Simulation summary

| Compound | Case | Theory | Remark | Desorption energy of the etch product [eV] |
|---|---|---|---|---|
| α-AlF3(01-12) at its sixfold site | reaction Al(CF3COO)2* + F* → Al vacancy + AlF(CF3COO)2(g) at a top Al atom (originally bonded to 6 F), 1.92 nm² cell | HSE06-D3(BJ)//r2SCAN+rVV10 | not checked against measurements; a state may be metastable | 6.11 |